First-principles data

* InAlN2 (I-42d): PBE calculated electronic band gap 1.27 eV; vs experimental value: Al0.5In0.5N (alloy, wurtzite, P63mc): optical gap 2.56 eV (film, sputtered on sapphire, degenerate n-type 10^20-10^21 cm-3, Burstein-Moss shifted)
* Mn<sub>4</sub>Se<sub>3</sub>Te (Pmm2): r2SCANh calculated electronic band gap 1.68 eV